First-principles data

Within DFT-PBEsol, the F interstitial at the coincidence-lattice interface between Al3Sc(111) and Ti-terminated TiN(111) (one solute atom per 0.87 nm², matched at 1:4 surface cells, rotated by 0°, TiN strained by -3.4% and -3.4%) (remark: not checked against measurements; an idealized interface, with no sites tried inside the TiN) is found to have a most negative segregation energy from an interstitial site in bulk Al3Sc (negative if segregation is favoured) of -0.56 eV.